{"compound": "monoclinic Bi₂CuO₂I₃", "space_group": "P2₁/m", "method": "HSE06", "calculated band gap Eg [eV]": 0.35}
{"compound": "Cr2O3", "space_group": "R-3c", "experiment": "density = 5.2 g/cm³ (hexagonal), cohesive energy = 5.56 eV per atom", "method": "r2SCAN", "density [g/cm^3]": 5.24, "E_coh [eV/atom]": 5.53}
{"compound": "monoclinic SrMnO₂", "space_group": "C2/m", "method": "r2SCAN+U", "max. atomic moment [Bohr magnetons]": 4.06, "saturation magnetization [T]": 0.00, "FM stabilisation energy against the most favourable competing order [meV per magnetic atom]": -84.2}
{"compound": "triclinic NiGaF₆", "space_group": "P1̄", "system": "element: Ni", "method": "PBEsol+U+V", "mean linear-response U [eV]": 8.95, "mean extended Hubbard parameter V for metal–ligand pairs (linear response) [eV]": 1.36, "d-projected weight at the valence-band maximum (VBM) within PBEsol+U+V [%]": 4}
{"compound": "orthorhombic Fe₂AuF₃", "space_group": "Fmm2", "method": "r2SCAN+U", "mean atomic volume [Å3/atom]": 16.9}
{"compound": "SrCa2F6", "space_group": "Immm", "method": "a fit to the RPA's screening (on r2SCAN's bands)", "range-separation parameter [Å⁻¹]": 1.50}
{"compound": "monoclinic LuAc₂ScO₆", "space_group": "P2₁/c", "method": "HSE06", "calculated minimum direct energy gap [eV]": 5.69, "density [g/cm^3]": 8.75, "energy above the convex hull of competing phases [meV atom⁻¹]": 11}
{"compound": "orthorhombic Cs₂LiPO₄", "space_group": "Cmc2₁", "method": "DD-r2SCANH with spin-orbit coupling", "calculated band gap Eg [eV]": 8.51}
{"compound": "monoclinic K₂NiVCl₆", "space_group": "P2₁/c", "method": "r2SCAN", "density [g/cm^3]": 2.92, "energy above the convex hull of competing phases [meV atom⁻¹]": 35, "E_coh [eV/atom]": 3.59}
{"compound": "rhombohedral Cs₂LiInF₆", "space_group": "R3̄m", "method": "r2SCAN", "calculated band gap Eg [eV]": 6.42}
{"compound": "monoclinic Sr₂Mn₄GeP₃", "space_group": "C2/m", "method": "r2SCAN", "magnetization M [μB per atom]": 0.00}
{"compound": "monoclinic ThOF₂", "space_group": "P2₁/c", "experiment": "ThOF2 (phase not stated): density = 9.1 g/cm³", "method": "PBE", "density [g/cm^3]": 7.62, "E_coh [eV/atom]": 6.91}
{"compound": "hexagonal KLa₂Pt₃As₃", "space_group": "P6̄m2", "method": "r2SCAN", "mean atomic volume [Å3/atom]": 23.9}
{"compound": "tetragonal Ca₄SbAsO", "space_group": "I4mm", "method": "r2SCAN+rVV10", "density [g/cm^3]": 3.69, "energy above the convex hull of competing phases [meV atom⁻¹]": 2, "E_coh [eV/atom]": 4.44}
{"compound": "rhombohedral Y₃Fe₂Co₇", "space_group": "R3̄m", "method": "r2SCAN", "mean atomic volume [Å3/atom]": 14.8}
{"compound": "TiCoBe3", "space_group": "P4/mmm", "method": "r2SCAN", "ΔEf [eV/atom]": -0.13}
{"compound": "KOsO2Cl2", "space_group": "C2221", "method": "r2SCAN", "ΔEf [eV/atom]": -1.24}
{"compound": "tetragonal ThVO₄", "space_group": "I4₁/amd", "method": "r2SCAN", "ΔEf [eV/atom]": -3.37}
{"compound": "tetragonal Cs₂CuInBr₆", "space_group": "I4/mmm", "method": "HSEsol", "calculated minimum direct energy gap [eV]": 1.71, "density [g/cm^3]": 4.88}
{"compound": "tetragonal Na₂MgF₄", "space_group": "I4/mmm", "method": "r2SCAN+rVV10", "magnetization M [μB per atom]": 0.00}
{"compound": "tetragonal UPdSb₂", "space_group": "P4/nmm", "method": "r2SCAN", "magnetization M [μB per atom]": 0.00}
{"compound": "rhombohedral LiFe₅O₈", "space_group": "R3m", "experiment": "Li0.5Fe2.5O4 (alloy, spinel): optical gap = 2.4 eV (absorption edge, (111) epitaxial film on Al2O3 (0001))", "method": "HSE06", "calculated band gap Eg [eV]": 2.31}
{"compound": "Rb3OBr", "space_group": "Pm-3m", "method": "r2SCAN", "density [g/cm^3]": 3.56, "energy above the convex hull of competing phases [meV atom⁻¹]": 19, "E_coh [eV/atom]": 2.71}
{"compound": "monoclinic CsMn₄O₈", "space_group": "C2/m", "method": "r2SCAN+U", "mean atomic volume [Å3/atom]": 16.2}
{"compound": "tetragonal BeCoCl₄", "space_group": "I4̄", "system": "u: 6.8, double counting: following, kelvin: 600", "method": "PBEsol+DMFT at 600 K with U = 6.8 eV", "spectral weight on magnetic ions normalised to the total at the poorer edge of the DMFT energy gap, assigned 0 if there is no gap or a broad band sets it [%]": 85}
{"compound": "orthorhombic Lu₂ReC₂", "space_group": "Pnma", "method": "r2SCAN", "mean atomic volume [Å3/atom]": 15.4}
{"compound": "tetragonal LaOs₂Si₂", "space_group": "I4/mmm", "method": "r2SCAN", "mean atomic volume [Å3/atom]": 18.0}
{"compound": "K2WO3S", "space_group": "C2/m", "method": "r2SCAN", "density [g/cm^3]": 3.95, "energy above the convex hull of competing phases [meV atom⁻¹]": -11, "E_coh [eV/atom]": 5.10}
{"compound": "GdCuAs2", "space_group": "P21/m", "method": "r2SCAN", "max. atomic moment [Bohr magnetons]": 7.04, "saturation magnetization [T]": 0.00, "absolute value of the spin polarization at EF [%]": 0.0, "FM stabilisation energy against the most favourable competing order [meV per magnetic atom]": -6.4}
{"compound": "tetragonal Nb₃Si", "space_group": "I4̄", "method": "PBE", "magnetization M [μB per atom]": 0.00}
{"compound": "SiH4", "space_group": "I-42m", "method": "r2SCAN+D3", "density [g/cm^3]": 0.84, "energy above the convex hull of competing phases [meV atom⁻¹]": 3}
{"compound": "NiMnS2", "space_group": "P63mc", "method": "r2SCAN", "density [g/cm^3]": 4.78, "energy above the convex hull of competing phases [meV atom⁻¹]": 27, "E_coh [eV/atom]": 4.22}